Calculated properties

formula	case	theory	remark	result
bilayer of WSiGeN4 (N-Si-N-W-N-Ge-N from the bottom) in AbBcBbA BaAcAaB stacking	anion positions in capital letters, lowest atomic plane first	r2SCAN+rVV10	-	distance from the top atomic plane of the lower layer to the bottom atomic plane of the upper layer 2.830 Å; wavenumber of the rigid-layer shear mode 20.6 1/cm; interlayer breathing mode of rigid layers 28.8 1/cm
AbC AbC-stacked PtSSe/SnS2 heterobilayer with PtSSe on top, ordered S-Pt-Se from the bottom	stacking listed bottom to top, anions in uppercase, layers strained to a common in-plane lattice constant	rev-vdW-DF2	not checked against measurements; sensitive to the choice of valence shells	distance from the top atomic plane of the lower layer to the bottom atomic plane of the upper layer 2.703 Å
two GaSe-type InS layers stacked antiparallel in the AbbA BaaB sequence	anion positions in capital letters, lowest atomic plane first	rev-vdW-DF2	not checked against measurements	distance from the top atomic plane of the lower layer to the bottom atomic plane of the upper layer 2.981 Å; wavenumber of the rigid-layer shear mode 14.2 1/cm; interlayer breathing mode of rigid layers 27.6 1/cm
bilayer of SnSSe (Se-Sn-S from the bottom) on SnSSe (S-Sn-Se from the bottom) in AbC AcB stacking	anion positions in capital letters, lowest atomic plane first	DFT-LDA	not checked against measurements	distance from the top atomic plane of the lower layer to the bottom atomic plane of the upper layer 2.822 Å; electrostatic potential of the top vacuum region relative to the bottom one 17.1 mV; wavenumber of the rigid-layer shear mode 21.5 1/cm; interlayer breathing mode of rigid layers 32.1 1/cm; electrostatic potential offset Δφ of the upper layer relative to the lower (averaged over atomic positions) 18.4 mV
bilayer of GaSe-type Ga2SSe (S-Ga-Ga-Se from the bottom) on ZrS2 in AbC AccA stacking	stacking listed bottom to top, anions in uppercase, layers strained to a common in-plane lattice constant	rev-vdW-DF2	not checked against measurements; sensitive to the choice of valence shells	distance from the top atomic plane of the lower layer to the bottom atomic plane of the upper layer 3.019 Å
bilayer of BiTeCl (Te-Bi-Cl from the bottom) on BiTeCl (Cl-Bi-Te from the bottom) in AcB CbA stacking	anion positions in capital letters, lowest atomic plane first	rev-vdW-DF2	not checked against measurements; sensitive to the choice of valence shells	distance from the top atomic plane of the lower layer to the bottom atomic plane of the upper layer 3.269 Å
bilayer of BiTeI (Te-Bi-I from the bottom) on BiTeI (I-Bi-Te from the bottom) in AcB CaB stacking	anion positions in capital letters, lowest atomic plane first	optB86b-vdW	not checked against measurements; sensitive to the choice of valence shells	distance from the top atomic plane of the lower layer to the bottom atomic plane of the upper layer 3.048 Å
a bilayer of GaSe-type In2SSe (S-In-In-Se from the bottom) in AbbA BccB stacking	sites lettered from the bottom, anions in capitals	DFT-LDA	not checked against measurements	distance from the top atomic plane of the lower layer to the bottom atomic plane of the upper layer 2.831 Å; electrostatic potential of the top vacuum region relative to the bottom one 332.4 mV; wavenumber of the rigid-layer shear mode 15.4 1/cm; interlayer breathing mode of rigid layers 25.9 1/cm
bilayer of H-MoSTe (Te-Mo-S from the bottom) on H-MoSTe (S-Mo-Te from the bottom) in AbA BcB stacking	anion positions in capital letters, lowest atomic plane first	DFT-LDA	not checked against measurements	distance from the top atomic plane of the lower layer to the bottom atomic plane of the upper layer 3.523 Å; electrostatic potential of the top vacuum region relative to the bottom one -24.3 mV; wavenumber of the rigid-layer shear mode 17.4 1/cm; interlayer breathing mode of rigid layers 27.1 1/cm; energy separation of the two uppermost valence bands at the K point 46 meV; electrostatic potential offset Δφ of the upper layer relative to the lower (averaged over atomic positions) -17.7 mV
bilayer of H-WSTe (S-W-Te from the bottom) in AbA BaB stacking	anion positions in capital letters, lowest atomic plane first	DFT-LDA	not checked against measurements; rough, as the gap is nearly or fully closed	distance from the top atomic plane of the lower layer to the bottom atomic plane of the upper layer 3.109 Å; electrostatic potential of the top vacuum region relative to the bottom one 2513.6 mV; wavenumber of the rigid-layer shear mode 18.2 1/cm; interlayer breathing mode of rigid layers 28.6 1/cm
antiparallel bilayer of Bi2SeTe2 in AbCaB CbAcB stacking	anion positions in capital letters, lowest atomic plane first	r2SCAN+rVV10	-	distance from the top atomic plane of the lower layer to the bottom atomic plane of the upper layer 3.180 Å; wavenumber of the rigid-layer shear mode 10.0 1/cm; interlayer breathing mode of rigid layers 17.2 1/cm
a parallel bilayer of CdCl2 on ZrSe2 in AbC AbC stacking	sites lettered from the bottom, anions in capitals, strained to a common lattice	r2SCAN+rVV10	not checked against measurements	distance from the top atomic plane of the lower layer to the bottom atomic plane of the upper layer 3.071 Å; electrostatic potential of the top vacuum region relative to the bottom one 64.4 mV; wavenumber of the rigid-layer shear mode 16.1 1/cm; interlayer breathing mode of rigid layers 31.1 1/cm; electron transfer from the bottom layer to the top layer -1.53 ×10¹² cm⁻²
parallel bilayer of boron phosphide in Ab Bc stacking	anion positions in capital letters, lowest atomic plane first	DFT-LDA	not checked against measurements	distance from the top atomic plane of the lower layer to the bottom atomic plane of the upper layer 3.536 Å; electrostatic potential of the top vacuum region relative to the bottom one 146.2 mV; wavenumber of the rigid-layer shear mode 34.4 1/cm; interlayer breathing mode of rigid layers 68.1 1/cm; electrostatic potential offset Δφ of the upper layer relative to the lower (averaged over atomic positions) 150.8 mV
stack of two MoSSe monolayers with opposing dipoles (Se-Mo-S/S-Mo-Se) in the AbA BcB arrangement	out-of-plane pressure of 1 GPa, stacking labeled bottom to top, anions in uppercase	r2SCAN+rVV10	not checked against measurements	distance from the top atomic plane of the lower layer to the bottom atomic plane of the upper layer 2.952 Å; electrostatic potential of the top vacuum region relative to the bottom one -81.7 mV; wavenumber of the rigid-layer shear mode 22.2 1/cm; interlayer breathing mode of rigid layers 38.8 1/cm; energy separation of the two uppermost valence bands at the K point 85 meV; electrostatic potential offset Δφ of the upper layer relative to the lower (averaged over atomic positions) -80.0 mV
parallel bilayer of ZnBr2 in the CdI2 structure on ZrS2, stacking AbC–AbC	stacking listed bottom to top, anions in uppercase, layers strained to a common in-plane lattice constant	optB86b-vdW	not checked against measurements; sensitive to the choice of valence shells	distance from the top atomic plane of the lower layer to the bottom atomic plane of the upper layer 3.092 Å
a bilayer of GaSe-type Ga2SSe (Se-Ga-Ga-S from the bottom) on GaSe in AbbA BaaB stacking	sites lettered from the bottom, anions in capitals, strained to a common lattice	r2SCAN+rVV10	not checked against measurements	distance from the top atomic plane of the lower layer to the bottom atomic plane of the upper layer 3.346 Å; electrostatic potential of the top vacuum region relative to the bottom one -220.6 mV; wavenumber of the rigid-layer shear mode 13.0 1/cm; interlayer breathing mode of rigid layers 25.7 1/cm; electron transfer from the bottom layer to the top layer 0.04 ×10¹² cm⁻²
parallel bilayer of Sb2Te3 in AbCaB CaBcA stacking	anion positions in capital letters, lowest atomic plane first	r2SCAN+rVV10	-	distance from the top atomic plane of the lower layer to the bottom atomic plane of the upper layer 2.993 Å; wavenumber of the rigid-layer shear mode 13.6 1/cm; interlayer breathing mode of rigid layers 18.2 1/cm
bilayer of GaSe-type Ga2SSe (Se-Ga-Ga-S from the bottom) on GaS in AbbA BccB stacking	stacking listed bottom to top, anions in uppercase, layers strained to a common in-plane lattice constant	rev-vdW-DF2	not checked against measurements; sensitive to the choice of valence shells	distance from the top atomic plane of the lower layer to the bottom atomic plane of the upper layer 3.215 Å
bilayer of α-In2Se3-type Ga2Te3 (fourfold side down) in AbBcA CaAbC stacking	anion positions in capital letters, lowest atomic plane first	r2SCAN+rVV10	rough, as the gap is nearly or fully closed; a layer's own planes slip at some shifts, so it may keep its form only by symmetry	distance from the top atomic plane of the lower layer to the bottom atomic plane of the upper layer 3.487 Å; wavenumber of the rigid-layer shear mode 10.4 1/cm; interlayer breathing mode of rigid layers 19.0 1/cm
bilayer of GaSe-type GaInS2 (S-Ga-In-S from the bottom) on GaSe in AbbA BaaB stacking	stacking listed bottom to top, anions in uppercase, layers strained to a common in-plane lattice constant	r2SCAN+rVV10	not checked against measurements	distance from the top atomic plane of the lower layer to the bottom atomic plane of the upper layer 3.243 Å; electrostatic potential of the top vacuum region relative to the bottom one -404.6 mV; wavenumber of the rigid-layer shear mode 13.8 1/cm; interlayer breathing mode of rigid layers 26.9 1/cm; electron transfer from the bottom layer to the top layer 0.64 ×10¹² cm⁻²
a bilayer of α-In2Se3-type Al2Se3 (fourfold side down) on α-In2Se3-type Al2Se3 (fourfold side up) in AcBbA BaAcB stacking	sites lettered from the bottom, anions in capitals	optB86b-vdW	not checked against measurements; sensitive to the choice of valence shells	distance from the top atomic plane of the lower layer to the bottom atomic plane of the upper layer 3.317 Å
a parallel bilayer of GaS in AbbA BccB stacking	under a vertical pressure of 8 GPa, sites lettered from the bottom, anions in capitals	r2SCAN+rVV10	not checked against measurements	distance from the top atomic plane of the lower layer to the bottom atomic plane of the upper layer 2.570 Å; electrostatic potential of the top vacuum region relative to the bottom one -37.2 mV; wavenumber of the rigid-layer shear mode 36.5 1/cm; interlayer breathing mode of rigid layers 67.0 1/cm; electrostatic potential offset Δφ of the upper layer relative to the lower (averaged over atomic positions) -36.2 mV; electron transfer from the bottom layer to the top layer 2.23 ×10¹² cm⁻²
bilayer of WSiGeN4 (N-Ge-N-W-N-Si-N from the bottom) on WSi2N4 in AbBcBbA BaAcAaB stacking	stacking listed bottom to top, anions in uppercase, layers strained to a common in-plane lattice constant	optB86b-vdW	not checked against measurements	distance from the top atomic plane of the lower layer to the bottom atomic plane of the upper layer 2.845 Å; electrostatic potential of the top vacuum region relative to the bottom one 608.7 mV; wavenumber of the rigid-layer shear mode 19.4 1/cm; interlayer breathing mode of rigid layers 28.1 1/cm